Simulation summary

Free holes in O-form P2O5 was studied in HSE06 with spin–orbit coupling (remark: The holes are so heavy that they may hop rather than move in bands, which the calculation assumes), where its peak τ-scaled power factor σS²/τ at 300 K equals 9.1 ×10¹⁰ W/(m K² s), its peak τ-scaled power factor σS²/τ at 600 K equals 11 ×10¹⁰ W/(m K² s) and its peak τ-scaled power factor σS²/τ at 900 K equals 11 ×10¹⁰ W/(m K² s).
Na2ZnGe2S6 (space group Cc) was studied in r2SCAN meta-GGA, where its largest electro-optic tensor element r_ij equals 2.14 pm/V, its max. electro-optic FOM (n³r) equals 19.3 pm/V and its highest n³r normalized by the relative permittivity in the field direction equals 2.49 pm/V.
Y2NiPtO6 (space group P2_1/c) was studied in r2SCAN+U and HSE06, where its ν of the strongest IR band equals 481 cm^-1, its integrated molar absorption coefficient of the strongest IR band equals 895 km/mol, its combined IR intensity of all vibrational modes equals 6793 km/mol and its highest polar LO phonon frequency equals 686 cm^-1.
Within r2SCAN+rVV10 and r2SCAN, CdTe (space group P6_422) is found to have a peak center of the strongest Raman line of 152 cm^-1, an integrated intensity of the strongest Raman line as a percentage of the total of 45, a scattering efficiency of the strongest Raman-active phonon of 1200 ×10⁻⁹ per cm per sr, a combined scattering efficiency of all Raman-active modes of 2600 ×10⁻⁹ per cm per sr and a directionally averaged high-frequency permittivity of 9.92. In the lab, CdTe (F-43m) shows an electronic permittivity of 7.3 (single crystal, 293 K, polished on cloth, infrared reflectivity).
alpha-P3N5 (space group C2/c) was studied in r2SCAN meta-GGA, where its E_above_hull equals 0.0 meV atom⁻¹, its cohesive energy per atom equals 4.68 eV per atom and its volumetric mass density equals 2.74 g/cm³. In the lab, P3N5 (α) shows a density of 2.77 g/cm³.
Free holes in RbSb2Se4 (space group P-1) was studied in HSE06 with spin–orbit coupling, where its thermoelectric power at 300 K and a carrier density of 1e+18 cm⁻³ equals 527 μV/K, its thermoelectric power at 300 K and a carrier density of 1e+19 cm⁻³ equals 331 μV/K, its thermoelectric power at 300 K and a carrier density of 1e+20 cm⁻³ equals 146 μV/K and its thermoelectric power at 300 K and a carrier density of 1e+21 cm⁻³ equals 42 μV/K.
AgCr(PO4)2 (space group P-1) (at 300 K) was studied in r2SCAN+U, where its median speed of heat-carrying phonons along the highest-κ direction equals 2.5 km/s and its median τ_ph (heat carriers, highest-κ direction) equals 10 ps.
Within HSE06 with spin–orbit coupling, holes in Mg3CdO4 (space group Pmn21) is found to have a peak τ-scaled power factor σS²/τ at 300 K of 23 ×10¹⁰ W/(m K² s), a peak τ-scaled power factor σS²/τ at 600 K of 35 ×10¹⁰ W/(m K² s) and a peak τ-scaled power factor σS²/τ at 900 K of 36 ×10¹⁰ W/(m K² s).
Within r2SCAN+rVV10, Ba6TeSe2S3 (space group C2/m) (at 600 K) is found to have a phonon frequency below which 50% of the heat is carried for a grain size of 100 nm of 45 cm^-1 and a phonon frequency below which 90% of the heat is carried for a grain size of 100 nm of 88 cm^-1.
Tl3AsO4 (space group P6_3) (at 300 K) was studied in r2SCAN meta-GGA, where its cubic-to-harmonic force ratio in percent at classical thermal displacements equals 18, its Γ_4ph as a percentage of Γ_total for heat-carrying phonons equals 28 and its coherence contribution to lattice thermal conductivity in percent equals 26.
Within r2SCAN with spin–orbit coupling, AgInO(SeO4) (space group C2/c) (remark: The undoped crystal's own electrons and holes change the coefficient by 10 μV/K or more up to 10¹⁹ per cm³ at 900 K, and the second set's often at heavier doping and lower temperature too. Those values, of which some even have their sign reversed, hang on the gap, and on giving electrons and holes the same relaxation time. r2SCAN usually makes a gap too narrow. HSE06 gives these bands a gap of 2.26 eV) is found to have a 600 K thermoelectric power (TEP) without doping of -825 μV/K and a 900 K thermoelectric power (TEP) without doping of -573 μV/K.
Within HSE06 with spin–orbit coupling, electrons as charge carriers in PbBrCl (space group Pnma) is found to have a thermoelectric power at 300 K and a carrier density of 1e+18 cm⁻³ of -660 μV/K, a thermoelectric power at 300 K and a carrier density of 1e+19 cm⁻³ of -462 μV/K, a thermoelectric power at 300 K and a carrier density of 1e+20 cm⁻³ of -269 μV/K and a thermoelectric power at 300 K and a carrier density of 1e+21 cm⁻³ of -102 μV/K.
Mg2MoO4(SeO3) (space group P2_1) was studied in r2SCAN meta-GGA, where its NLO coefficient d_powder equals 0.57 pm/V, its largest second-harmonic generation d coefficient for all-parallel polarisations equals 0.90 pm/V and its Miller's ratio equals 0.065 pm/V.
Y3O3S (space group R-3) (at 300 K) was studied in r2SCAN meta-GGA, where its lattice contribution to the thermal conductivity along a within one grain of size 100 nm equals 8.2 W/(m K), its lattice contribution to the thermal conductivity along b within one grain of size 100 nm equals 8.2 W/(m K) and its c-axis lattice thermal conductivity of a single 100 nm grain equals 4.1 W/(m K).
monoclinic As2Se3 (space group P2_1/c) (at 600 K) was studied in r2SCAN+rVV10, where its κ-weighted median phonon group velocity for transport along the least conductive direction equals 1.0 km/s and its median phonon scattering time for heat-carrying modes in the direction of poorest heat conduction equals 8.4 ps.
Within r2SCAN+rVV10 and r2SCAN, Ca2MgBiSb (space group Cmc2_1) is found to have a conduction-band Fröhlich electron–phonon coupling constant of 0.764, a stabilisation energy of the electron polaron of 15 meV, an electron polaron effective mass of 0.36 mₑ, a hole Fröhlich coupling constant of 0.593, a hole polaron stabilization energy of 13 meV and a hole polaron effective mass of 0.25 mₑ.